MS-PBEl run on triclinic RuSi4P4 in P1, No. 1, Sn_P (site 4 of 4), on 1 of 24 sublattice sites (remark: doubtful: it includes the strain energy of another functional's geometry) finished: substitution energy E_sub = 3.1 eV
PET-OMat-S (machine-learned potential) run on tetragonal V5W2Cr in I4/mmm, No. 139, Ni_Cr, on 1 of 4 sublattice sites finished: substitution energy E_sub = -0.3 eV
DFT-PBEsol run on Nb2SC MAX phase in P63/mmc finished: formation energy = -0.9 eV per atom
DFT-PBEsol run on tetragonal Cr8N in P4_2/mnm, No. 136 finished: elastic constant C33 = 492.1 GPa, elastic constant C44 = 112.4 GPa, Poisson's ratio from the Hill-averaged bulk and shear moduli = 0.313, polycrystalline longitudinal sound velocity = 7.722 km s⁻¹, transverse wave speed cT in a polycrystalline solid = 4.026 km s⁻¹, θD from the mean sound velocity = 609.6 K
DFT-HSE06 run on rhombohedral Ca2PdAl3 in R-3m, No. 166, neutral V_Ca, 24-atom cell, chemical potentials of the pure elements (remark: doubtful: it includes the strain energy of another functional's geometry) finished: E_form = 1.9 eV
DFT-PBEsol run on ScPd, (110) film, about 9 Å thick, with Y for the outermost Sc finished: ⟨dNN⟩ = 2.700 angstrom, out-of-plane distance between the outermost atoms = 8.603 angstrom, minimum distance d_min from a substitution site to any atom in the rest of the slab = 2.719 angstrom
HSE12s run on monoclinic La3Cu2Zn7 in C2/m, No. 12 finished: density of electronic states g(E) within roughly 0.4 eV on either side of the Fermi level = 0.515 states/eV per atom
DFT-r2SCAN run on tetragonal YZnSn2 in P4/nmm, No. 129, (100) facet, 8.6 Å slab finished: electron work function = 3.9 eV